{"compound": "Ho2OsGe2", "space_group": "C2/m, No. 12", "method": "DFT (r2SCAN)", "remark": "4f moments left out", "net magnetic moment μ [Bohr magnetons per atom]": 0.00}
{"compound": "Mn3P2", "space_group": "P42/nmc", "method": "DFT (r2SCAN)", "V/N [Å3/atom]": 18.3}